Simulation summary

compound  symmetry  functional  mean Cd–neighbor distance (2 nearest neighbors) [Å]
Cd5Hg3O8  P1  r²SCAN+D3(BJ)  2.266
CdBi2S4  C2/m  r²SCAN  2.616